Simulation summary

Q: What does r2SCAN give for RhPTe (P213, cubic)?
A: The energy separation ΔE to the next valence band is 0.35 eV.

Task: estimate the r²SCAN+rVV10 result for C8H12O4 (P-1, triclinic).
Answer: energy separation ΔE to the next valence band 0.37 eV

Task: estimate the r2SCAN result for CaRb2P4O12 (I-4, tetragonal).
Answer: energy separation ΔE to the next valence band 0.01 eV

Task: estimate the r2SCAN result for Li4P2O8·4H2O (P21/c, monoclinic).
Answer: energy separation ΔE to the next valence band 0.00 eV

Q: What does r²SCAN+rVV10 give for Ba2OSe (I-42d, tetragonal)?
A: The energy separation ΔE to the next valence band is 0.00 eV.

Task: estimate the r²SCAN+rVV10 result for the silver copper indium telluride Ag3CuIn4Te8 (P-4, tetragonal).
Answer: energy separation ΔE to the next valence band 0.00 eV

Task: estimate the r2SCAN result for KHSeO3 (P-1, triclinic).
Answer: energy separation ΔE to the next valence band 0.55 eV

Task: estimate the r2SCAN result for the scandium zirconium molybdenum oxide Sc2ZrMoO8 (Cmmm, orthorhombic).
Answer: energy separation ΔE to the next valence band 0.39 eV

Q: What does r2SCAN give for MgSr3SiN4 (Pnna, orthorhombic)?
A: The energy separation ΔE to the next valence band is 0.00 eV.

Task: estimate the r2SCAN result for the cerium ruthenium hydride CeRuH6 (R-3m, rhombohedral).
Answer: energy separation ΔE to the next valence band 0.30 eV

Q: What does r²SCAN+rVV10 give for RaMg2As2 (P-3m1)?
A: The energy separation ΔE to the next valence band is 0.00 eV.

Task: estimate the r²SCAN+rVV10 result for Tl2SbCl5 (C2, monoclinic).
Answer: energy separation ΔE to the next valence band 0.52 eV